First-principles data

Compound	Space group	Theory	V/N [Å3/atom]
W2P3	C2/m, no. 12	DFT (PBEsol)	15.2